We ran HISS on V_O near the a-Al<sub>2</sub>O<sub>3</sub>/a-In<sub>3</sub>GaZn<sub>2</sub>O<sub>8</sub> interface (3.3 Å into the amorphous Al2O3 from interface 1, at a site bonded to 4 Al) (remark: one site in one model; one charge is only metastable; not converged with the cell's size; a lower structure may be missing; the same calculation in HSE06 missed its lab check) and found that its +2/0 CTL referenced to the VBM of amorphous In<sub>3</sub>GaZn<sub>2</sub>O<sub>8</sub> is 4.41 eV.
When an adlayer of MoCp on Si-terminated hexagonal MoSi2(10-11) (1.78 nm² cell) is calculated with r²SCAN+rVV10//rev-vdW-DF2 (remark: not checked against measurements; the surface itself rearranges; may be too high, as it was run without spin), the ΔE<sub>f</sub> per adsorbate at 3.4 nm^-2 vs. Mo(s), CH<sub>4</sub>(g), H<sub>2</sub>(g), mean is 4.96 eV and the ΔE<sub>f</sub> per adsorbate at 4.5 nm^-2 vs. Mo(s), CH<sub>4</sub>(g), H<sub>2</sub>(g), mean is 5.67 eV.